Computed values

crystal; symmetry; case; theory; remark; E_f [eV]
hexagonal Hf4InN2Zn; P-6m2, hexagonal; neutral antisite hafnium on the zinc sublattice (Hf_Zn), 32-atom cell, from the pure elements; HSE; doubtful: it includes the strain energy of another functional's geometry; 1.27
Mg3Sc3Rh2; P-62m; neutral Sc vacancy, 24-atom cell, from the pure elements; r2SCAN-L; doubtful: it includes the strain energy of another functional's geometry; 2.68
cubic Al4SnY; F-43m, cubic; neutral missing tin atom (v_Sn), 48-atom cell, from the pure elements; r²SCAN; -; 0.87
trigonal AuIn2NiPd; P3m1, trigonal; neutral antisite nickel on the palladium sublattice (Ni_Pd) (next to 4 Au, 4 In and 3 Pd), 30-atom cell, from the pure elements; GGA-PBEsol; -; 0.48
tetragonal Fe3IrSi4Sr4; P-4m2, tetragonal; neutral missing silicon atom (v_Si) (next to 4 Fe), 24-atom cell, from the pure elements; DFT-LDA; doubtful: it includes the strain energy of another functional's geometry; 3.97
triclinic AuF12Sb2; P-1, triclinic; neutral hydrogen in an interstitial position (H_i), 30-atom cell, from the pure elements; TM; doubtful: it includes the strain energy of another functional's geometry; -1.25
monoclinic Bi2IInSe4; C2/m, monoclinic; neutral krypton in an interstitial position (Kr_i), 24-atom cell, from the pure elements; r2SCAN+D3(BJ); doubtful: it includes the strain energy of another functional's geometry; 1.84
KMnCl3; I4/mcm; neutral Cl vacancy (2-fold site), 30-atom cell, from the pure elements; r²SCAN; doubtful: it includes the strain energy of another functional's geometry; 4.76
trigonal Fe2O9Pb3Ta; P-3m1, trigonal; neutral missing oxygen atom (v_O) (next to 2 Fe), 30-atom cell, from the pure elements; GGA-PBEsol; doubtful; 2.64
monoclinic S4Se2Sn2Ta; C2/m, monoclinic; neutral selenium interstitial (Se_i), 27-atom cell, from the pure elements; OFR2; doubtful: it includes the strain energy of another functional's geometry; 1.31
cubic Ir7Nb; Fm-3m, cubic; neutral missing niobium atom (v_Nb), 32-atom cell, Nb-rich; HSE; doubtful: it includes the strain energy of another functional's geometry; 3.62
rhombohedral La2O6PbSn; R3, rhombohedral; neutral missing lanthanum atom (v_La) (site 2 of 2), 40-atom cell, from the pure elements; PET-OMat-S (machine-learned potential); -; 9.35